We ran r²SCAN+rVV10 on the band of the Si-O stretch of OH bonded to Si (the higher in wavenumber of 2 such; one mode per cell) at the reacting site after the step O-H* + O-Hf(OH)3* → (O)2Hf(OH)2* + H2O (earlier: HfCl4 binds at O-H and loses Cl as HCl, then H2O replaces the grafted group's Cl with OH, releasing HCl (three times)) on a-SiO2 (4.1 OH/nm²) (1.5 nm² cell) (remark: not checked against measurements; one small patch, and a learned potential made the glass; the product may have lower forms) and found that its infrared intensity (per cell, field normal to the surface) is 46 km/mol.